{"compound": "K2WO4", "space_group": "C2/m", "method": "r2SCAN meta-GGA", "ΔE_f [eV/atom]": -2.37, "expt.": "formation enthalpy -1510.3 kJ/mol, or -2.2362 eV/atom"}